First-principles data

When the reaction O-H* + Hf(MeCp)2Me2 → O-Hf(MeCp)Me2* + MeCpH (Hf(MeCp)2Me2 = dimethylbis(methylcyclopentadienyl)hafnium) on a-Al2O3 slab with 7.2 surface OH per nm² (2.22 nm² cell) is calculated with optB88-vdW//r²SCAN+rVV10 (remark: r2SCAN+rVV10 missed its lab check on barriers; one patch of a glass that a learned potential made; the slab has a lower form), the transition-state level, with the zero of energy at the separated reactants is -0.41 eV.
We ran HSE06 on polar orthorhombic (Pca21) ZrO2 with Dy on 6.25% of the cation sites and compensating vacancies on 1.56% of the O sites (stress-free, one quasi-random Zr30Dy2O63 cell) (remark: not checked against measurements) and found that its B_VRH is 202 GPa and its shear modulus (Voigt–Reuss–Hill average) is 99 GPa.
We ran harmonic transition-state theory on optB88-vdW//rev-vdW-DF2 on the elementary step CH2CHC* + O* → CHCHC* + OH* on Ir(211) (remark: the same calculation in rev-vdW-DF2 missed its lab check on barriers) and found that its 200 °C forward rate constant per site at unit coverages, log10(k/s⁻¹) is -2.9, its 300 °C forward rate constant per site at unit coverages, log10(k/s⁻¹) is 0.0, its 400 °C forward rate constant per site at unit coverages, log10(k/s⁻¹) is 2.1 and its log10 of the reverse reaction rate per site in s⁻¹ at unit coverages and 300 °C is -2.7.
When tetragonal Pt8In2As (space group No. 123) (r2SCAN structure) is calculated with r²SCAN + SOC + Boltzmann transport with a constant mean free path (remark: not checked against measurements), the [ρ(B) − ρ(0)]/ρ(0) (orbital, B ⊥ J, mean of three axes, Bλ = 100 T nm) is 1.3 %, the [ρ(B) − ρ(0)]/ρ(0) (orbital, B ⊥ J, mean of three axes, Bλ = 1000 T nm) is 48 %, the relative resistivity change from orbital motion in a longitudinal magnetic field, averaged over three axes at Bℓ = 100 T nm is 0.26 % and the relative resistivity change from orbital motion in a longitudinal magnetic field, averaged over three axes at Bℓ = 1000 T nm is 6.1 %.
We ran PBEsol on HSE06 geometries on the Ge–H complex (Ge_Si–H_i) in quartz (SiO2) (space group No. 154) (charge 0, spin 1/2, about C1 symmetry, nucleus: O with 2 Si at 1.61 to 1.62 Å, 3.25 Å from the atom with the most spin) (remark: this charge is never the stable one) and found that its isotropic part of the ¹⁷O hyperfine tensor is -6.83 MHz, its uniaxial hyperfine constant b of the oxygen-17 nucleus (A∥ = a + 2b) is -1.33 MHz, its electric quadrupole interaction constant eQV_zz/h of O-17 is -5.11 MHz and its Voronoi atomic spin population ρ is 0.017 electrons.
When the F–vacancy complex (F_O–V_O) in monoclinic ZrO2 (space group No. 14) (charge 0, spin 1/2, on the O site with 4 Zr at a mean 2.21 Å and the O site with 3 Zr at a mean 2.09 Å, about C1 symmetry, nucleus: O with 3 Zr at 2.05 to 2.14 Å, 5.08 Å from the atom with the most spin) is calculated with HSE06, the isotropic part of the ¹⁷O hyperfine tensor is -4.82 MHz, the uniaxial hyperfine constant b of the oxygen-17 nucleus (A∥ = a + 2b) is -0.74 MHz, the electric quadrupole interaction constant eQV_zz/h of O-17 is -0.75 MHz, the nuclear quadrupole coupling asymmetry η is 0.54, the Voronoi atomic spin population ρ is 0.006 electrons and the site-projected net spin of s character (PAW sphere) is 0.001 electrons.
When the etch step (*N)SnF3 + H2O(g) → *NH + SnF3(OH)(g) (H2O breaking the last Sn-N back bond; once the site has reacted with 2 HF; Sn in place of the reacting Si atom; the site also has a dative bond to *NH; the site also has a dative bond to *NH2) on β-Si3N4(0001) with 6.0 NH2 and 6.0 NH per nm² (1.50 nm² cell) is calculated with HSE06-D3(BJ)//r²SCAN+rVV10 with a ωB97M-V cluster correction (remark: r2SCAN+rVV10 missed its lab check on barriers), the forward barrier from the adsorbed state is 1.60 eV, the transition-state energy minus the sum of the isolated reactant energies is 1.08 eV, the E_a,rev (from adsorbed products) is 1.90 eV and the ΔE_overall (maximum of later-state minus earlier-state energy, incl. desorption) is 2.49 eV.
We ran PBEsol ΔSCF on r²SCAN+rVV10 geometries on a surface Mo atom (bonded to H and 10 Mo; level with the adsorbate-free surface's top heavy atom; one of 6 alike) beside reacted PH3 (split into P (on Mo) and 3 × H (on Mo)) on Mo(110) (clean surface) (coverage 0.89 per nm²) (remark: its lab check passed, but had no case like this; other products may be lower) and found that its Mo 3d5/2 XPS peak position on a Fermi-referenced binding-energy scale calibrated with one measured line is 227.72 eV and its binding energy offset of the molybdenum 3d5/2 photoemission peak from the substrate's own peak is -0.18 eV.
When an In atom (bonded to 4 O; 3.34 Å from the defect) at interstitial H (charge -1; as a hydroxyl; nearest metals Zn at 2.4 Å, Zn at 2.5 Å, Zn at 2.7 Å, In at 3.2 Å and Ga at 3.3 Å) in a-InGaZnO4 (low density, 5.53 g/cc) is calculated with r2SCAN (remark: such values missed their lab check, which had only other elements; a learned potential made the glass; it may ionize in a larger cell; metals trap two of the electrons, and in HSE06 such forms are almost never as stable as charge +1; includes a lasting rearrangement of the glass), the ¹¹⁵In quadrupolar coupling constant C_Q is -282 MHz and the asymmetry parameter of the nuclear quadrupole interaction is 0.33.
When C40 VSi2 ((10-11) top surface, current in that plane and perpendicular to [-12-10], single crystal with fully diffuse surfaces) is calculated with r²SCAN + a Boltzmann size-effect model (remark: not checked against measurements; its bulk resistivity comes from a calculation that missed its lab check), the electrical resistivity at T = 295 K for a square cross-section interconnect line with 5 nm width is 80.3 uOhm cm, the electrical resistivity at T = 295 K for a square cross-section interconnect line with 10 nm width is 61.2 uOhm cm and the electrical resistivity at T = 295 K for a square cross-section interconnect line with 20 nm width is 51.8 uOhm cm.
When a recoiling Si atom in Si (space group Fd-3m) (bonded to 4 Si, 144-atom cell at 0 K, kicked about 3° off [-3-1-1], 57° from pointing at a bonded neighbour, on a line that passes 0.2 Å from the Si atom 4.5 Å ahead, one trajectory after a recoil of 22.6 eV) is calculated with PBEsol on r²SCAN geometries (remark: not checked against measurements), the trajectory's peak potential energy above that of the defect-free crystal is 15.58 eV.
When an added Ag atom in a-As2Se3 (mean over cells' lowest sites) is calculated with HSE06 on r²SCAN geometries (remark: not checked against measurements; a learned potential made the glass; the guest binds to a flaw of the glass in some cells), the (+1/-1) transition level above the valence band is 1.00 eV.
We ran rev-vdW-DF2 on the dissociation of adsorbed CH3CH into adsorbed CH3C and adsorbed H on the Ru/Si-terminated (110) surface of CsCl-type RuSi and found that its r(C···H) of the scissile bond in the transition structure is 1.55 Å, its magnitude of the imaginary frequency at the transition state in the rigid-slab approximation is 689 cm-1, its q_ads(TS), net Bader charge is -0.94 e and its E_ZPE(TS) − E_ZPE(IS) is -0.10 eV.
When the aqueous cleavage of the B-O bond of [B(OH)2F-OSiH3]⁻ (a cluster model of borosilicate glass) by water (helped by H3PO4) (3 further explicit waters, etchant at 1 mol/L, dissociative path) is calculated with ωB97M-V/SMD//B3LYP-D4 (remark: this method missed its lab check; the change with temperature is unreliable), the Gibbs free energy barrier at 80 °C (largest rise from the reactants or any preceding minimum) is 36.0 kJ mol⁻¹, the log₁₀(k_TST/s⁻¹) per bond (80 °C, [etchant] = 1 M) is 7.5, the Gibbs free energy barrier at 160 °C (largest rise from the reactants or any preceding minimum) is 51.8 kJ mol⁻¹ and the log₁₀(k_TST/s⁻¹) per bond (160 °C, [etchant] = 1 M) is 6.7.
We ran LDA on lithium- and gallium-codoped wurtzite ZnO, with 8.33% and 8.33% of cation sites occupied, respectively (stress-free, one quasi-random Zn40Li4Ga4O48 cell) (remark: the same calculation in HSE06 missed its lab check) and found that its calculated VBM–CBM gap (counting any defect levels) is 0.7 eV.
When the reaction C2H5O* → C2H4 + O* + H* at a full inhibitor layer of ethanol (bound by EtOH + OH* → C2H5O* + H2O; 4.1 per nm²) on amorphous TiO2 with 4.1 OH per nm² (1.46 nm² cell) is calculated with transition-state theory on rev-vdW-DF2//r²SCAN+rVV10 (remark: r2SCAN+rVV10 missed its lab check on layers' densities and losses; one patch of a glass that a learned potential made), the Arrhenius activation energy of the forward reaction at 250 °C is 1.44 eV, the decadic logarithm of the rate constant for the forward step in s⁻¹ at 250 °C is -1.6, the log10(k_−1/s⁻¹) for the reverse step at 250 °C is -0.6, the −k_B d ln k_des/d(1/T) of the gaseous product at 250 °C is 0.27 eV and the log10 of the desorption rate constant of the gaseous product in s⁻¹ at 250 °C is 12.5.
When a free-standing (101) film of 8 cation layers cut from polar orthorhombic (Pca21) HfO2 (polar axis c, 1×2 cell, with 3 × (F⁻ added on the positive face and O replaced by F on the negative face) per 73 Å² cell) is calculated with r²SCAN+rVV10 (remark: not checked against measurements), the mean d(M–O_3c) at the P⁻ surface is 2.10 Å and the mean Bader charge q_B of oxygen with 3 cation neighbours at the negatively polarised face is -1.30 e.
We ran ωB97M(2) with measured sublimation enthalpies on the reaction Ru(EtCp)(dmpd)(g) + 2 (CH3)3CNH2(g) → Ru(s) + 10 C2H4(g) + 2 HCN(g) (dmpd: 2,4-dimethylpentadienyl) (remark: the same calculation in ωB97M-V missed its lab check) and found that its ΔH(298 K) of reaction is 10.20 eV.
When CH3NH2* → CH3NH* + H* on the Si-terminated TaSi2(10-12) surface is calculated with harmonic transition-state theory on optB88-vdW//rev-vdW-DF2 (remark: the same calculation in rev-vdW-DF2 missed its lab check on barriers), the log10 of the forward rate constant in s⁻¹ at 200 °C is 4.8, the log10 of the forward rate constant in s⁻¹ at 300 °C is 6.2, the log10 of the forward rate constant in s⁻¹ at 400 °C is 7.3, the log10 of the reverse reaction rate per site in s⁻¹ at unit coverages and 300 °C is -0.8 and the log10 of the reactive sticking probability at 300 °C is -2.3.
When the gas-phase dissociative ionization e⁻ + Zr(NHMe)(OMe)3 → Zr(NHMe)(OMe)2 + OCH3⁺ (rearranged) + 2 e⁻ is calculated with PBE0-D3(BJ)//ωB97X-D3(BJ) (remark: not checked against measurements), the 0 K thermochemical threshold energy is 11.99 eV.
We ran r2SCAN on a Mn dopant on an Al site (Mn_Al) in tetragonal CuAl2 (space group No. 140) (remark: not checked against measurements) and found that its relative formation energy of Mn (most stable site = 0) under extreme Cu-rich conditions, at which a native defect forms at no energy cost is 0.00 eV, its relative formation energy of Mn (most stable site = 0) under extreme Al-rich conditions, at which a native defect forms at no energy cost is 0.57 eV and its E_f − E_f,min for Mn sites at mid-range chemical potentials is 0.00 eV.
We ran PW6B95-D3(BJ)//ωB97X-D3(BJ) on an intermediate of the gas-phase reaction CoCp(CO)2 + Si(CH3)(OSiH3)3 → Co(CH3)(CO)2 + Si(OSiH3)3(cyclo[CHCHCHCHCH]) (singlet, whose only reacting bonds are the old Co-C and the new Co-C; second reactant: a molecular model of a methyl; surface modeled: a low-k organosilicate) (remark: not checked against measurements) and found that its enthalpy minus the summed enthalpies of the isolated reactants, all at 298 K is 199.3 kJ mol⁻¹.
When the reaction Si-H + H2S → Si-SH + H2 of one molecule with one Si-H bond in a-SiN:H with 20 at.% H (Si44N62H26 model) (at one 1.48 Å bond picked for a low transition state, with the attacked Si bonded to 1 H and 3 N, and the leaving H to 1 Si) is calculated with r²SCAN+rVV10 (remark: this method missed its lab check on reaction energies; the glass is a bond-switching model; other bonds change too), the free energy change of the reaction at 25 °C with the by-product evolved as gas and every gaseous species at 1 bar is -0.46 eV, the free energy change of the reaction at 400 °C with the by-product evolved as gas and every gaseous species at 1 bar is -0.31 eV and the free energy change of the reaction at 900 °C with the by-product evolved as gas and every gaseous species at 1 bar is -0.15 eV.
When NbRh3 (space group Pm-3m) (r2SCAN structure) is calculated with r²SCAN + Boltzmann transport with a constant relaxation time (remark: this method missed its lab check on Hall coefficients for a constant mean free path), the ordinary Hall coefficient R_0 in the weak-field limit at 295 K (negative for electron-like carriers) is 2.79 ×10⁻¹⁰ m³/C.